First-principles data

Calculations on rutile tungsten(IV) oxide in P4₂/mnm with GGA-PBE yield a mean density of states in a window of roughly ±0.2 eV centred on EF of 0.249 states/eV per atom.
Calculations on Heusler LiAg₂In with r²SCAN yield a mean density of states in a window of roughly ±0.2 eV centred on EF of 0.275 states/eV per atom and a mean carrier speed at the Fermi energy of 12.79 10⁵ m/s.
Calculations on the (001) surface of rock-salt ScSe in Fm-3m (10.8 Å film) with GGA-PBEsol yield a mean density of states in a window of roughly ±0.2 eV centred on EF of 0.640 states/eV per atom.
With PBE+D4, we obtain for cubic Li₃Ag (110) in Fm3̄m (d_slab = 4.5 Å) (remark: doubtful) a mean density of states in a window of roughly ±0.2 eV centred on EF of 0.404 states/eV per atom.
With GGA-PBEsol, we obtain for trigonal W₂MoTaN₄ (112̄0) in P3m1 (d_slab = 5.8 Å) a mean density of states in a window of roughly ±0.2 eV centred on EF of 0.529 states/eV per atom.
Calculations on a sheet of PdPtAsI in R3m (2 layers) with PBE+D3(BJ) yield a mean density of states in a window of roughly ±0.2 eV centred on EF of 0.412 states/eV per atom.
Calculations on copper with LDA (VWN) yield a mean density of states in a window of roughly ±0.2 eV centred on EF of 0.295 states/eV per atom and a mean carrier speed at the Fermi energy of 11.00 10⁵ m/s.
With PW91, we obtain for CoNiSi4 in P4/mmm a mean density of states in a window of roughly ±0.2 eV centred on EF of 0.180 states/eV per atom.
With r²SCAN, we obtain for tetragonal Zr₂Rh in I4/mcm a mean density of states in a window of roughly ±0.2 eV centred on EF of 1.289 states/eV per atom.
Calculations on tetragonal PtNiAl₂ in I4/mmm with GGA-PBEsol yield a mean density of states in a window of roughly ±0.2 eV centred on EF of 0.413 states/eV per atom, a Hill shear modulus of 48.32 GPa, an isotropic Young's modulus in the Voigt–Reuss–Hill (VRH) scheme of 133.0 GPa, a C11 of 281.6 GPa, a C12 of 94.86 GPa and a C13 of 169.3 GPa.
With rev-vdW-DF2, we obtain for fluorite-type cobalt disilicide (110) in Fm3̄m (d_slab = 3.8 Å) a mean density of states in a window of roughly ±0.2 eV centred on EF of 0.609 states/eV per atom.
Calculations on orthorhombic AgAu₂ (010) in Immm (d_slab = 8.2 Å) with WC yield a mean density of states in a window of roughly ±0.2 eV centred on EF of 0.275 states/eV per atom.
With DFT-LDA, we obtain for tetragonal tetrapalladium sulfide (100) in P4̄2₁c (d_slab = 7.6 Å) a mean density of states in a window of roughly ±0.2 eV centred on EF of 0.626 states/eV per atom.
With GGA-PBE, we obtain for cubic NbIr₃ (111) in Pm3̄m (d_slab = 4.5 Å) a mean density of states in a window of roughly ±0.2 eV centred on EF of 1.260 states/eV per atom.
With GGA-PBEsol, we obtain for the (11-20) surface of AlBNSb in R3m (10.2 Å film) a mean density of states in a window of roughly ±0.2 eV centred on EF of 0.135 states/eV per atom.
With WC, we obtain for the (100) surface of FeB-type HfSi in Pnma (13.6 Å film) a mean density of states in a window of roughly ±0.2 eV centred on EF of 0.468 states/eV per atom.
Calculations on tetragonal VTaC₂ (110) in P4/mmm (d_slab = 4.3 Å) with DFT-LDA yield a mean density of states in a window of roughly ±0.2 eV centred on EF of 0.476 states/eV per atom.
With rev-vdW-DF2, we obtain for Hf2SSe2Te in Pm a mean density of states in a window of roughly ±0.2 eV centred on EF of 0.118 states/eV per atom.
Calculations on a (101̄0) surface slab of nickel (~9 Å thick, outermost Ni replaced by Cu) with revPBE yield a mean density of states in a window of roughly ±0.2 eV centred on EF of 1.607 states/eV per atom, a spin polarization ratio near the Fermi energy of -77.12 % and a largest local magnetic moment (spin contribution) of 0.687 μ_B.
Calculations on rock-salt yttrium monoantimonide (110) in Fm3̄m (d_slab = 6.5 Å) with rev-vdW-DF2 yield a mean density of states in a window of roughly ±0.2 eV centred on EF of 0.435 states/eV per atom.
Calculations on the (10-10) surface of LiZrTa in P63/mmc (16.5 Å film) with optB88-vdW yield a mean density of states in a window of roughly ±0.2 eV centred on EF of 0.958 states/eV per atom.
Calculations on alpha-ditantalum carbide with GGA-PBE yield a mean density of states in a window of roughly ±0.2 eV centred on EF of 0.234 states/eV per atom.
With DFT-LDA, we obtain for the (100) surface of FeB-type TiSi in Pnma (16.3 Å film) a mean density of states in a window of roughly ±0.2 eV centred on EF of 0.543 states/eV per atom.
Calculations on tetragonal LaPd₂As₂ (100) in I4/mmm (d_slab = 8.7 Å) with optB86b-vdW yield a mean density of states in a window of roughly ±0.2 eV centred on EF of 0.546 states/eV per atom.